Computed values

## Sr2SbH (P4/mmm)
DFT (PBEsol) results
ρ: 4.234 g cm⁻³
average distance from each atom to its closest neighbor: 2.796 angstrom
a-axis lattice constant: 5.203 angstrom
c lattice constant: 4.318 angstrom
mean bond length between the H site and its 4 nearest neighbours: 2.601 angstrom

## ordered InSe0.5S0.5 (P-3m1, #164)
revPBE+D3(BJ) results
calculated band gap Eg: 0.6 eV

## Ba2SrTi3O9 (Cm, #8), (001) biaxial strain, ε = -0.5%
MACE-MPA-0+D3(BJ) (machine-learned potential) results
atomic volume: 13 Å³/atom

## SrPbRu2O6 (I-42m, #121), (110) biaxial strain, ε = -0.5%
MACE-MPA-0 (machine-learned potential) results
strain-induced change in total energy: 0.446 meV atom⁻¹
mean biaxial stress (tension positive): -1.131 GPa

## t-HfO2, P = 9 GPa
PET-OMat-S (machine-learned potential) results
H − H_fluorite: -18.50 meV atom⁻¹

## Pb2SnI6 (P-3m1)
rVV10 results
lowest optical phonon frequency at Γ (imaginary shown as negative): 15.84 cm^-1

## MoSSe, sheet, +0.5% biaxial strain in its plane
DFT (r2SCAN) results
remark: doubtful
CBM depth below vacuum: 4.7 eV

## Mn2Ni4ZnGe (C2/m, #12), -2.4% [001] uniaxial strain
MACE-MPA-0 (machine-learned potential) results
strain-induced change in total energy: 1.875 meV atom⁻¹
σ_uniaxial (tensile > 0): -2.037 GPa

## AuCuMn2Sb2 (Cm, #8), +0.5% [001] uniaxial strain
MACE-MPA-0 (machine-learned potential) results
atomic volume: 21 Å³/atom

## TaNbS4 (P-3m1)
r²SCAN+D3(BJ) results
ρ: 5.697 g cm⁻³
average distance from each atom to its closest neighbor: 2.468 angstrom
a-axis lattice constant: 3.326 angstrom
c lattice constant: 24.47 angstrom
mean bond length between the Nb site and its 6 nearest neighbours: 2.469 angstrom

## LiLu2Pt (Fm-3m)
DFT (r2SCAN) results
ρ: 11.40 g cm⁻³
average distance from each atom to its closest neighbor: 2.967 angstrom
a-axis lattice constant: 6.852 angstrom
mean bond length between the Lu site and its 8 nearest neighbours: 2.967 angstrom

## Mg3Cu5S7Se (P3m1, #156)
MACE-MPA-0 (machine-learned potential) results
atomic volume: 20 Å³/atom

## Ni2FeSi (Fm-3m), on the lattice of Ru2FeSi
DFT (r2SCAN) results
lowest optical phonon frequency at Γ (imaginary shown as negative): 89.74 cm^-1

## HfZrNbN3 (Imm2, #44)
SevenNet-0 (machine-learned potential) results
lowest optical phonon frequency at Γ (imaginary shown as negative): -68.77 cm^-1

## NaCl-type ZrB, cell parameters taken from ZrC
DFT (PBE) results
bulk elastic modulus: 250 GPa

## B1 PbS, +1.2% [001] uniaxial strain
LDA+SOC results
remark: doubtful: the gap is so narrow that the bands may be crossed or inverted
calculated smallest valence-to-conduction band gap at the same k-point: 0.023 eV
experimental value: unstrained PbS (rocksalt, Fm-3m): smallest direct gap 0.41 eV (300 K)

## ordered Ge0.25Si0.75O2 (P3, #143), (0001) biaxial strain, ε = -1.5%
DFT (r2SCAN) results
strain component in the direction normal to (0001): 0.387 %

## ordered Sn0.625Ge0.375O (P4mm, #99), P4mm ordered phase, 50% dissimilar pairs
vdW-DF-cx results
electron effective mass m*: 0.30 m_0

## ZrRuCo5Ge6 (Cmm2), -1.5% biaxial strain in the (010) plane
DFT (PBEsol) results
a-axis lattice constant: 4.905 angstrom
lattice parameter b: 9.015 angstrom
c lattice constant: 7.609 angstrom
ρ: 9.108 g cm⁻³
average distance from each atom to its closest neighbor: 2.399 angstrom
min. Zr–1NN distance: 2.595 angstrom

## La3NbO7 (Cmcm, #63)
DFT (r2SCAN) results
first-shell O bond distance (max.): 2.436 angstrom

## Mn6IrNiN2 (P4/mmm, #123), P = 2.5 GPa
DFT (PBE) results
atomic volume: 10 Å³/atom

## Mg3Si2GeAs6 (P31m, #157)
MACE-MPA-0 (machine-learned potential) results
remark: without LO-TO splitting
highest-frequency Γ mode without LO–TO splitting: 405 cm^-1

## ordered Mg0.5Cd0.5Cl2, ultrathin sheet, +4% in-plane uniaxial strain perpendicular to the shortest lattice vector
DFT (LDA) results
remark: doubtful; without LO-TO splitting
highest-frequency Γ mode without LO–TO splitting: 352 cm^-1

## Zr5C2N3 (C2/m), +1.5% uniaxial strain along [100], other dimensions held
DFT (PBE) results
electronic DOS in a window of about ±0.2 eV centered on the Fermi energy: 0.286 states/eV per atom